DFT results

Formula & Space group & System & Theory & Density of states within about 0.4 eV of the Fermi level [states/eV per atom] \\
\hline
Mg4RhNi & P4/mmm & neutral V_Rh defect, supercell of 24 atoms & GGA-PBEsol & 0.453 \\
Pd9Cu2Bi & P4/mmm & - & GGA-PBEsol & 0.846 \\